Calculated properties

HISS predicts that fluorine substituting for oxygen in amorphous InGaZnO4 with a low density of 5.24 g/cm³ (O position with an original first shell of Ga at 1.83 Å, Zn at 1.98 Å and In at 2.05 Å, EC − EF = 0, w.r.t. ½F2 and ½O2) (remark: a learned potential made the glass; not checked against measurements; one site in one model; includes a lasting rearrangement of the glass) has a charged-state formation energy (q = -1) of -0.55 eV.
ωB97M-V/C-PCM//B3LYP-D4 gives the breaking of the Si-O bond in a cluster model of SiO2, Si(OH)3-OSiF3, on reaction with H3PO4 in the aqueous phase (3 additional explicit H₂O, etchant at 1 mol L⁻¹, alternative pathway (associative) rather than the lowest found) (remark: this method missed its lab check) a ΔG‡(25 °C, largest rise from reactants or any earlier minimum) of 76.3 kJ mol⁻¹.
PBE0-D3(BJ)/SMD//B3LYP-D4 gives the aqueous reaction CH3C(O)OOH + SiH2(OH)(SbH2) → CH3COOH + SiH2(OH)(OSbH2) (undissociated molecules at 1 mol/L in pure water, no explicit solvent) (remark: checked against only a few measurements) a change in Gibbs energy on reaction at 25 °C of -402.0 kJ mol⁻¹.
ωB97X-D3(BJ) gives gaseous MgCp(SMe)⁺ (doublet, cation of: (cyclopentadienyl)(methanethiolato)magnesium) a length of the shortest bond between central Mg and ligand C of 2.237 Å, a longest center-to-ligand Mg–C distance of 2.248 Å, an interatomic distance d(Mg-S) of 2.461 Å and a ∠(Cp_cent–Mg–S) of 169 deg.